First-principles data

orthorhombic In3Te [#59] | r2SCAN+rVV10 | ε″ (interband, 3 eV) 15 | ε″ (interband, 5 eV) 3.7
orthorhombic Hf3Mn [#71] | r2SCAN meta-GGA | stiffness coefficient c44 80.9 GPa | stiffness coefficient c55 82.1 GPa | stiffness coefficient c66 54.2 GPa